Calculated properties

Q: What does DFT-LDA give for Ta<sub>6</sub>Pd<sub>16</sub>Al<sub>7</sub> [Fm-3m]?
A: The total magnetic moment per atom is 0.0 μB/atom.

Q: What does DFT (r2SCAN) give for ThNi2Ir3 [P6/mmm]?
A: The total magnetic moment per atom is 0.0 μB/atom.

Q: What does hybrid DFT (HSE06) give for PbTi<sub>16</sub>Ge<sub>7</sub>O<sub>48</sub> [P222]?
A: The total magnetic moment per atom is 0.0 μB/atom.

Task: estimate the DFT (r2SCAN) result for InZr3N2 [P63/mmc].
Answer: total magnetic moment per atom 0.0 μB/atom